According to r2SCAN meta-GGA, YbCu4Ag in #216 has a theoretical density of 10.07 g/cc, an energy relative to competing phases of -11 meV/atom, a cohesive energy E_c of 3.59 eV per atom and a DOS at the Fermi level of 0.71 per eV per atom.
According to r2SCAN meta-GGA, lithium indium oxide in #166 has a theoretical density of 5.86 g/cc, an energy relative to competing phases of 17 meV/atom and a cohesive energy E_c of 4.33 eV per atom.
According to r2SCAN+rVV10, AcPtSn in #194 has a theoretical density of 10.93 g/cc, an energy relative to competing phases of 47 meV/atom, a cohesive energy E_c of 5.52 eV per atom and a DOS at the Fermi level of 0.80 per eV per atom.
According to r2SCAN meta-GGA, neodymium oxytelluride in #139 has a theoretical density of 6.97 g/cc.
According to r2SCAN meta-GGA, SmPdAu2 in #123 has a theoretical density of 13.67 g/cc and a DOS at the Fermi level of 0.454 per eV per atom.
At the r2SCAN meta-GGA level, half-Heusler MgNiSb in #216 shows a theoretical density of 6.19 g/cc, a cohesive energy E_c of 3.41 eV per atom and a DOS at the Fermi level of 0.48 per eV per atom.
According to r2SCAN meta-GGA, MgCu2-type terbium dialuminide has a theoretical density of 5.84 g/cc, an energy relative to competing phases of -89 meV/atom and a DOS at the Fermi level of 0.71 per eV per atom. When TbAl2 (Fd-3m) is measured, the density is 5.807 g/cm³ (X-ray density).
According to r2SCAN meta-GGA, Ca3AlP3 in #62 has a theoretical density of 2.50 g/cc, an energy relative to competing phases of -31 meV/atom and a cohesive energy E_c of 4.13 eV per atom.
According to r2SCAN meta-GGA, ZrVSi in P4/nmm has a theoretical density of 5.78 g/cc, an energy relative to competing phases of -68 meV/atom, a cohesive energy E_c of 5.82 eV per atom and a DOS at the Fermi level of 0.43 per eV per atom.
According to r2SCAN+rVV10, LaAlN2 in #122 has a theoretical density of 5.77 g/cc, an energy relative to competing phases of 169 meV/atom and a cohesive energy E_c of 5.88 eV per atom.
According to r2SCAN+rVV10, Ca3Bi2Cl12 in #149 has a theoretical density of 3.30 g/cc, an energy relative to competing phases of 32 meV/atom and a cohesive energy E_c of 3.65 eV per atom.
At the r2SCAN meta-GGA level, scheelite-type calcium chromate shows a theoretical density of 3.51 g/cc, an energy relative to competing phases of 27 meV/atom and a cohesive energy E_c of 5.32 eV per atom. In experiments on CaCrO4 (chromatite, I41/amd), the density is 3.142 g/cm³ (from unit cell).
According to r2SCAN+rVV10, Ca4Y6Pt7Si3 in #38 has a theoretical density of 8.00 g/cc, an energy relative to competing phases of 79 meV/atom, a cohesive energy E_c of 5.65 eV per atom and a DOS at the Fermi level of 0.44 per eV per atom.
At the r2SCAN meta-GGA level, LaYF6 in #174 shows a theoretical density of 4.76 g/cc, an energy relative to competing phases of 48 meV/atom and a cohesive energy E_c of 6.11 eV per atom.
At the r2SCAN meta-GGA level, AgSc4InS8 in #216 shows a theoretical density of 3.54 g/cc, an energy relative to competing phases of -11 meV/atom and a cohesive energy E_c of 4.95 eV per atom.
According to r2SCAN meta-GGA, InPaO4 in #123 has a theoretical density of 9.14 g/cc and a cohesive energy E_c of 6.29 eV per atom.